{"compound": "Ge(100)-(2×1) surface with every surface dimer terminated by one H per atom", "system": "etch step (*Ge)2GeF2 + F(g) → (*Ge)GeF3 + *Ge• (F• breaking the Ge-Ge back bond; once the site has reacted with 1 HF), surface unit cell of 1.28 nm²", "method": "r2SCAN+rVV10", "remark": "its electronic state is in doubt", "zero-point energy correction to the reaction energy, from separated reactants to product [eV]": 0.05}
{"compound": "gas-phase ligand exchange Ti(N(CH3)2)3Cp + AlH3 → TiH(N(CH3)2)3 + AlH2Cp", "method": "PBE0-D3(BJ)//ωB97X-D3(BJ)", "remark": "not checked against measurements", "enthalpy change from reactants to products at 298 K [kJ mol⁻¹]": 55.2}
{"compound": "4H-silicon carbide", "space_group": "P6_3mc", "system": "Ga replacing Si complexed with Be replacing Si (Ga(Si)–Be(Si)), most stable configuration of each charge state", "method": "HSE06 hybrid DFT", "remark": "the pair may not be bound; not checked against measurements", "charge-state -2 relaxation volume, Fermi level pinned to the valence band edge [Å^3]": 4.2, "relaxation volume (charge state -2, electron reservoir at the CBM) [Å^3]": 3.4, "dΔE_f/dε for (001) in-plane biaxial strain (positive in tension), q = -2, εF = 0 at the VBM [meV/%]": -16, "lowest slope of formation energy vs. tensile strain among defect orientations, uniaxial stress along [100], charge -2, Fermi level at the valence band maximum [meV/%]": -36, "formation energy change per unit tensile strain under [100] uniaxial stress, highest value over orientations, q = -2, EF at the valence band maximum [meV/%]": 37}
{"compound": "(101)-oriented alpha-cristobalite SiO2 with 4.9 Q3 Si-OH surface sites per nm²", "system": "band of the O-H stretch of hydrogen-bonded OH bonded to Si (2 modes per cell) at the reacting site before the step Hf-O-H* + TiCl4 → Hf-O-TiCl3* + HCl (earlier: HfCl4 binds at O-H and loses Cl as HCl, then H2O replaces the grafted group's Cl with OH, releasing HCl (three times)), 1.6 nm² supercell", "method": "r2SCAN+rVV10", "remark": "such values missed their lab check in r2SCAN+rVV10", "harmonic vibrational frequency (intensity-weighted average) [cm^-1]": 3338, "harmonic frequency of the deuterated isotopologue (D replacing H) [cm^-1]": 2438}
{"compound": "clean titanium (0001) surface", "system": "ordered monolayer of the thiol C4H10S (R-SH → RS* + ½ H2, R = butyl), coverage 4.49 molecules nm⁻², 1 per surface cell", "method": "r2SCAN+rVV10 on rev-vdW-DF2 geometries", "remark": "not checked against measurements; r2SCAN+rVV10's magnetism here may be an artefact; without spin, though the layer may be magnetic", "energy change per molecule on reaction of the gas with the uncoated surface (negative if energy is released) [eV]": -3.23}
{"compound": "Si dangling bond (Si₂Ge back-bonds) near the interface of HfO2/SiO2 with Si0.75Ge0.25(001) strained to the Si lattice", "system": "0.4 Å into the Si0.75Ge0.25 from interface 1, the upper (001) face of Si0.75Ge0.25 against SiO2, total charge -1, reaction: Si-H → H in one of that atom's back bonds", "method": "r2SCAN meta-GGA", "remark": "one path at one site in one model; the bonds that change differ from those named; only H's modes are counted; the same calculation in HSE06 missed its lab check", "zero-point energy correction to the forward activation energy, with hydrogen [eV]": -0.046, "change in forward barrier height due to zero-point energy, deuterated [eV]": -0.033, "zero-point shift of the backward barrier, protium [eV]": -0.033, "ΔZPE‡_rev (D) [eV]": -0.023, "ΔE_ZPE (reaction, H) [eV]": -0.013, "difference in zero-point energy between products and reactants, with deuterium [eV]": -0.009}
{"compound": "reaction CH3C(O)OOH + SiH2(OH)(GeH3) → CH3COOH + SiH(OH)2(GeH3) in aqueous solution", "system": "1 M in pure H2O, no dissociation, no explicit solvent waters", "method": "r2SCAN-D4/SMD//B3LYP-D4", "remark": "checked against only a few measurements", "free energy of reaction ΔGr (T = 25 °C) [kJ mol⁻¹]": -428.1}
{"compound": "Si on Al's site near the interface of Al2O3 on Si(001)", "system": "1.6 Å into the amorphous Al2O3 from interface 2, the lower (001) face of Si against Al2O3, at a site bonded to 4 O", "method": "HISS", "remark": "one site in one model; shallow levels aren't counted", "stable defect charge state q from VBM to CBM of Si [e]": 1}
{"compound": "HfZrO4", "space_group": "Pc", "system": "Si on Hf's site next to interstitial O, polar orthorhombic phase, Hf and Zr in alternate (001) planes, charge +1, spin 1/2, about C1 symmetry, nucleus: Si with 6 O at 1.73 to 1.88 Å, part of the defect, 1.83 Å from the atom with the most spin", "method": "r2SCAN on HSE06 geometries", "remark": "this charge is never the stable one; the isotropic part lacks core polarization", "Fermi-contact hyperfine coupling a for silicon-29 [MHz]": 17.3, "axial component b of the ²⁹Si hyperfine tensor (A∥ = a + 2b) [MHz]": -0.43}
{"compound": "Al2O3(1-102) (α phase, clean surface)", "system": "ordered monolayer of the phosphonic acid C4H11O3P (R-PO(OH)2 → RPO3H* + H*, R = butyl, H* on a surface anion), coverage 4.11 molecules nm⁻², 1 per surface cell", "method": "rev-vdW-DF2", "remark": "this kind of calculation missed its lab check", "SAM thickness (uncoated surface's top atom to molecules' top atom, H atoms excluded) [Å]": 6.7}
{"compound": "Si3Ge (P-4m2) with Be on 6.25% of the Ge sites (7.5×10²⁰ cm⁻³)", "system": "ordered alloy, periodic array of neutral dopants, at the undoped r2SCAN lattice, no spin-orbit coupling", "method": "TASK on r2SCAN geometries", "remark": "not checked against measurements", "free-hole density normalized to the dopant density (p/N_dop)": 2}
{"compound": "gaseous Pb(C9H16NS2)2 (C9H16NS2 has SMILES CCN(C(=S)[S-])C1CCCCC1)", "system": "from the P-1 crystal, 2 f.u. per primitive cell", "method": "rev-vdW-DF2", "permanent electric dipole moment (μ) [D]": 5.25, "lowest harmonic wavenumber [cm^-1]": 13, "Pb-S bond length (avg.) [Å]": 2.790}
{"compound": "reaction ZrCpCl3* → Zr(cyclo[CCHCHCHCH])Cl3* + H* on Al-terminated D023-ZrAl3(110)", "method": "rev-vdW-DF2", "remark": "further bonds break past the saddle", "breaking C-H bond distance at the TS [Å]": 1.49, "magnitude of the TS imaginary frequency with the slab atoms held fixed [cm^-1]": 1257, "net Bader charge on the adsorbate in the activated complex [e]": -2.11, "ZPE correction to the forward barrier [eV]": -0.19}
{"compound": "bixbyite In2O3", "space_group": "Ia-3", "system": "Mo on In's site next to a vacancy of In, on the In site with 6 O neighbours at a mean 2.19 Å and the In site with 6 O neighbours at a mean 2.19 Å, net spin 1 μB at charge +3 and 0 μB at charge +2", "method": "DD-r2SCAN", "remark": "one charge is never the lowest (negative U); from an extrapolated curve; such barriers missed their lab check, and real ones can be far lower", "classical activation energy for electron capture at charge +3, from the CC diagram [eV]": 0.00}
{"compound": "the reaction SiH2I2* → SiH2I* + I* on Co/Si-terminated CoSi(100) precovered with 1.9 (EtCp) per nm²", "system": "1.56 nm² cell", "method": "r2SCAN+rVV10//rev-vdW-DF2", "remark": "the same calculation in rev-vdW-DF2 missed its lab check on clean surfaces' barriers; the barrier may be too low, as DFT didn't follow the whole path; the slab's lower magnetic state isn't used", "Ea,rev (from separately adsorbed products) [eV]": 1.73, "ETS − E(gas-phase reactant) [eV]": -1.74}
{"compound": "quartz-type germanium dioxide", "system": "Pd replacing Ge (Pd(Ge))", "method": "r2SCAN meta-GGA", "remark": "the spin is unsure", "number of singly occupied orbitals in the +4 charge state": 2, "number of singly occupied orbitals in the +3 charge state": 3, "number of singly occupied orbitals in the +1 charge state": 1, "number of singly occupied orbitals in the 0 charge state": 2, "number of singly occupied orbitals in the -1 charge state": 1, "number of singly occupied orbitals in the -2 charge state": 0.0}
{"compound": "reaction Al(N(CH3)2)(acac)* → Al(N(CH3)2)* + acac* on Al/Cu-terminated η2-CuAl(001) (axes b < c < a)", "system": "acac: acetylacetonate", "method": "harmonic transition-state theory on rev-vdW-DF2", "remark": "this method missed its lab check on barriers", "log10 of the rate constant of the forward reaction in s⁻¹ at 200 °C": -2.6, "log10 of the rate constant of the forward reaction in s⁻¹ at 300 °C": 0.5, "log10 of the rate constant of the forward reaction in s⁻¹ at 400 °C": 2.6, "base-10 logarithm of the per-site reverse rate constant in s⁻¹ at 300 °C and unit coverages": 5.0}
{"compound": "cubic scandium oxide", "space_group": "Ia-3", "system": "vacancy on the Sc sublattice complexed with N replacing O (V(Sc)–N(O)), most stable configuration of each charge state", "method": "HSE06 hybrid DFT", "remark": "its two charges lie on unlike sites or axes; it may have changed its form; not checked against measurements", "thermodynamic transition level +4/+2 above the valence band edge for -2% biaxial strain on (001), in the most stable defect orientation [eV]": 0.974, "thermodynamic transition level +4/+2 above the valence band edge for +2% biaxial strain on (001), in the most stable defect orientation [eV]": 1.114}
{"compound": "amorphous In-Ga-Zn oxide (In:Ga:Zn = 2:1:2)", "system": "H atom (neighbours In at 1.79 Å (which has 5 O), In at 1.98 Å (5 O); nearest O at 2.47 and 2.52 Å) at an O vacancy with one H 3.8 Å away (charge 0; as H on metal; the missing O was bonded to 2 In and 1 Zn; the metals nearest to the vacant site are Zn at 1.6 Å, Ga at 1.8 Å, Zn at 2.2 Å, Zn at 3.1 Å and In at 3.1 Å)", "method": "LAK on r2SCAN geometries", "remark": "a learned potential made the glass; this form is never the stable one in HSE06", "s-channel spin population in the atom's projector augmented-wave sphere [electrons]": 0.002}
{"compound": "the second transition state in the aqueous cleavage of the Ti-O bond of Ti(OSiH3)2(OH)-OSiH3 (a cluster model of a silicate of Ti) by H2O2 (keeping its O-O bond)", "system": "3 further explicit waters, etchant at 1 mol/L, a path on which the metal first binds the new group; at this point: 3 H transfers", "method": "B3LYP-D4/C-PCM", "interatomic distance r(Ti-O) for the bond to the departing group [Å]": 1.862, "imaginary frequency (absolute value) [cm^-1]": 554}
{"compound": "hexagonal niobium nitride", "space_group": "P-6m2", "system": "Rh diffusion by exchange with a vacancy, substitutional on the N site, paired with V_N", "method": "PBEsol on r2SCAN geometries", "remark": "not checked against measurements; an upper bound; activation energies built on it missed their lab check", "Em in the (001) plane [eV]": 3.14, "upper bound on the 3D migration barrier [eV]": 4.26, "highest transition-state energy among the impurity hops, referenced to the ground-state impurity–vacancy complex [eV]": 0.70}
{"compound": "clean NiSi(010) surface (indexed in Pnma with b as the shortest axis)", "system": "surface Ni atom (bonded to 4 Si, and to Cl of the adsorbate; 0.1 Å above the adsorbate-free surface's top heavy atom) beside intact adsorbed WCl5, coverage 0.89 × 10¹⁴ cm⁻²", "method": "PBEsol ΔSCF on r2SCAN+rVV10 geometries", "remark": "its lab check passed, but had no case like this; the thin slab distorts; the surface is metastable, as it has a lower form; at best metastable, as a reacted form is lower", "Ni 2p3/2 chemical shift referenced to the substrate's own Ni 2p3/2 line [eV]": -0.86}
{"compound": "thermal ALD of TaN on N-terminated ε-TaN(10-11) from Ta(CH3)3Cl2, then H2, then NH3", "system": "doses: 10 Pa for 2 s then 100 Pa for 10 s then 100 Pa for 10 s, with 5 s purges", "method": "a mean-field microkinetic model on r2SCAN+rVV10//rev-vdW-DF2 (worse than guessing on published processes)", "remark": "this model missed its lab check; the model lacks some of a nitride's states, so a lack of growth may be false; growth from the precursor alone may be false; the model has no sink for the precursor's carbon, so any that stays limits growth; self-limited growth, off the film's composition", "net per-cycle N growth at 300 °C [atoms/nm²]": 1.8, "net per-cycle Ta growth at 300 °C [atoms/nm²]": 1.1}
{"compound": "amorphous gallium-zinc oxide (5:1 Ga:Zn)", "system": "Ga atom (bonded to 5 O at 1.89 to 2.01 Å), quenched, defect-free, sample ID 4", "method": "HSE06 on r2SCAN geometries", "remark": "such values missed their lab check; a learned potential made the glass", "⁷¹Ga C_Q [MHz]": -17.3}